Calculated properties

| formula | symmetry | case | functional | remark | result |
|---|---|---|---|---|---|
| hexagonal Ba3CaRu2O9 | No. 194 | V_Ru (q = 0) defect, 30 atoms/cell | r2SCAN meta-GGA | doubtful | total spin moment per cell 8 Bohr magnetons |
| Hf2ZrCN2 | I4/mmm | neutral N vacancy, 30-atom cell | DFT (PBE) | - | density of states within about 0.4 eV of the Fermi energy 0.246 states/eV per atom |